Simulation summary

| formula | space group | system | functional | result |
|---|---|---|---|---|
| monoclinic Al₂InSb₃ | Cc, no. 9 | - | r2SCAN+rVV10 and r2SCAN | maximum longitudinal piezoelectric stress coefficient 0.10 C/m²; maximum longitudinal piezoelectric coefficient d33* 1.3 pC/N; largest shear piezoelectric strain coefficient 2.3 pC/N; magnitude of dh 0.0 pC/N; longitudinal piezoelectric g constant maximised over direction 11.5 mV m/N; largest squared electromechanical coupling coefficient for thickness vibration 0.1 % |
| KGe3As3 | Pnma | at 300 K | r2SCAN+rVV10 | median speed of the phonons responsible for heat conduction along the hardest heat-flow direction 0.72 km s⁻¹; median relaxation time of heat-carrying phonons along the lowest-κ direction 15 ps |
| triclinic P₄S₁₃V₂ | P1̄, no. 2 | - | r2SCAN+rVV10 | vibrational Helmholtz energy A_vib at 50 K 51 meV atom⁻¹; vibrational Helmholtz energy A_vib at 100 K 49 meV atom⁻¹; vibrational Helmholtz energy A_vib at 200 K 35 meV atom⁻¹; vibrational Helmholtz energy A_vib at 298 K 13 meV atom⁻¹; vibrational Helmholtz energy A_vib at 600 K -94 meV atom⁻¹; vibrational Helmholtz energy A_vib at 1000 K -293 meV atom⁻¹ |
| triclinic CrO₇P₂Zn | P1̄, no. 2 | - | r2SCAN+U | formation enthalpy -2.31 eV per atom |